When a P substitutional on N next to a Ca substitutional on Ga in wurtzite GaN (charge 0, spin 1/2, about C3v symmetry, nucleus: N with 3 Ga at 1.88 to 1.91 Å and 1 Ca at 2.18 Å, 3.56 Å from the atom with the most spin, mean of 3 alike) is calculated with r²SCAN on HSE06 geometries (remark: in a test radical the isotropic part was over 25% off the all-electron value), the isotropic ¹⁴N hyperfine coupling a is 1.41 MHz and the axial ¹⁴N hyperfine coupling b (A∥ = a + 2b) is 1.17 MHz.